rosiaite-type lead metaantimonate by AFQMC on cohesion (with the RPA's size correction) -> AFQMC cohesive energy 4.35 eV/atom, correlation fraction of the cohesive energy (E_coh^corr/E_coh) 55 %
tetragonal Sr2MgTeO6 by AFQMC on cohesion (with the RPA's size correction) -> AFQMC cohesive energy 4.94 eV/atom, correlation fraction of the cohesive energy (E_coh^corr/E_coh) 41 %
CsRbO (P21/m) by AFQMC on cohesion (with the RPA's size correction) -> AFQMC cohesive energy 2.51 eV/atom, correlation fraction of the cohesive energy (E_coh^corr/E_coh) 66 %
beta-lithium nitride by AFQMC on cohesion (with the RPA's size correction) -> AFQMC cohesive energy 2.90 eV/atom, correlation fraction of the cohesive energy (E_coh^corr/E_coh) 50 %
TlAsTeO6 (P312) by AFQMC on cohesion (with the RPA's size correction) -> AFQMC cohesive energy 3.85 eV/atom, correlation fraction of the cohesive energy (E_coh^corr/E_coh) 63 %
matlockite-type strontium fluorobromide by AFQMC on cohesion (with the RPA's size correction) -> AFQMC cohesive energy 4.72 eV/atom, correlation fraction of the cohesive energy (E_coh^corr/E_coh) 24 %
matlockite (lead chlorofluoride) by AFQMC on cohesion (with the RPA's size correction) -> AFQMC cohesive energy 3.83 eV/atom, correlation fraction of the cohesive energy (E_coh^corr/E_coh) 40 %
CsAg3O2 (P-3m1) by AFQMC on cohesion (with the RPA's size correction) -> AFQMC cohesive energy 2.85 eV/atom, correlation fraction of the cohesive energy (E_coh^corr/E_coh) 69 %
CaBe2B2O6 (P1) by AFQMC on cohesion (with the RPA's size correction) -> AFQMC cohesive energy 6.32 eV/atom, correlation fraction of the cohesive energy (E_coh^corr/E_coh) 27 %
CsCuH2 (C2/c) by AFQMC on cohesion (with the RPA's size correction) -> AFQMC cohesive energy 2.45 eV/atom, correlation fraction of the cohesive energy (E_coh^corr/E_coh) 45 %
Cu2IBr (P-4m2) by AFQMC on cohesion (with the RPA's size correction) -> AFQMC cohesive energy 2.91 eV/atom, correlation fraction of the cohesive energy (E_coh^corr/E_coh) 47 %
CsTlCu2Se2 (P4mm) by AFQMC on cohesion (with the RPA's size correction) -> AFQMC cohesive energy 3.15 eV/atom, correlation fraction of the cohesive energy (E_coh^corr/E_coh) 52 %